Calculated properties

We ran GGA-PBE on Ir2NiCu [I4/mmm] (on the lattice of Co2NiCu) and found that its total magnetic moment per atom is 0.00 μB per atom. When AgNiCrO4 [P21/m] is calculated with PBE+U, the total magnetic moment per atom is 0.00 μB per atom. When BaMnO3 [P63cm] (uniaxial [0001] strain of +1%) is calculated with GGA-PBE, the total magnetic moment per atom is 0.60 μB per atom. When MnNi3Al2 [P4/mmm] (uniaxial [100] strain of -0.75%) is calculated with GGA-PBEsol, the total magnetic moment per atom is 0.70 μB per atom. When PdRuOs4 [Cmme] is calculated with WC (remark: doubtful), the total magnetic moment per atom is 0.00 μB per atom. We ran GGA-PBEsol on ZnCr2O2Se2 [Cm] (ferromagnetic (010) planes stacked antiferromagnetically) and found that its total magnetic moment per atom is 0.00 μB per atom. We ran PW91 on cubic SrRuO3 [Pm-3m] (remark: not the ground state) and found that its total magnetic moment per atom is 0.38 μB per atom. Experimentally, SrRuO3 (GdFeO3-type orthorhombic perovskite, Pnma) has a saturation moment per atom of 0.32 μB (approximate). We ran SCAN on MoMnP2 [P-3m1] (in the CrMnP2 lattice) and found that its total magnetic moment per atom is 0.43 μB per atom.